Calculated properties

| Crystal | Symmetry | Case | Method | Remark | Result | measured |
|---|---|---|---|---|---|---|
| TiSiC2 | P3m1 | -0.75% biaxial strain in the (0001) plane | PBEsol | doubtful | CBM effective mass 0.27 m₀ | - |
| Sn3ZnO4 | Pm-3m, cubic | - | SevenNet-l3i5 (machine-learned potential) | - | bulk modulus B0 136 GPa | - |
| V3PdCu3Mg | P4mm, tetragonal | - | PET-MAD-S 1.6 (machine-learned potential) | - | formation energy from the elements 0.08 eV per atom | - |
| PdAg3 | I4/mmm, tetragonal | +3% uniaxial strain along [001] | EAM (force field) | - | lowest zone-center optical phonon frequency (negative if imaginary) 109.0 cm⁻¹ | - |
| WAl4 | I4/m, tetragonal | -1.2% biaxial strain in the (100) plane | PBE | doubtful: the cells may differ in a second way, such as a distortion that only some of them made, so their differences needn't come from the stated change | D_calc 6.282 g/cm³; average distance from each atom to its closest neighbor 2.666 Å; shortest center-to-vertex distance in the Al coordination polyhedron 2.624 Å; longest Al bond length in the first coordination shell 3.112 Å; lattice strain perpendicular to the (100) planes 2.165 % | unstrained WAl4 (Cm): density = 6.04 g/cm³ (X-ray) |
| Ge4S5Se2Te | Cm, monoclinic | on the lattice of Sn4S5Se2Te | rSCAN | - | density of states within about 0.4 eV of the Fermi energy 0.267 states/eV per atom | - |
| Ti4SSeTe6 | - | 2D sheet | LDA | - | density of states within about 0.2 eV of the Fermi energy 0.476 states/eV per atom | - |
| FeNbO2Se2 | P2/m | spins alternating (100) planes | rev-vdW-DF2 | - | maximum site-projected spin moment 1.030 μ_B; ΔE relative to the FM-initialized calculation -113.9 meV per Fe atom | - |
| Ru2PAs | Pmc21, orthorhombic | +2.25% shear strain between [010] and [001] | TPSS | - | calculated E_gap 0.00 eV | - |
| SnWO5 | Pmn21, orthorhombic | +3% uniaxial strain along [100] | PBE | - | longest Sn bond length in the first coordination shell 2.132 Å; average Poisson strain -0.962 % | - |
| SrCaO2 | P4/mmm | - | rigid-ion Morse (force field) | - | cell volume per atom 15.3 A^3/atom | - |
| Ag3CuIn8 | C222, orthorhombic | -2.4% uniaxial strain along [100], other dimensions held | r²SCAN | doubtful | strain energy per atom 3.869 meV per atom | - |
| PtNi3Pb2Si2 | Pm, monoclinic | - | r²SCAN | - | calculated E_gap 0.00 eV | - |
| LaYAl2O6 | P4/mmm, tetragonal | - | SevenNet-0 (machine-learned potential) | - | cell volume per atom 10.7 A^3/atom | - |
| ZnCdSn4O6 | Cm, monoclinic | - | PBE | - | calculated E_gap 1.00 eV | - |
| Mo2Se3Te | P3m1, trigonal | -0.75% biaxial strain in the (0001) plane | PET-OMat-S+D3(BJ) (machine-learned potential) | - | strain energy per atom 1.465 meV per atom; ⟨σ∥⟩ (tension positive) -1.528 GPa | - |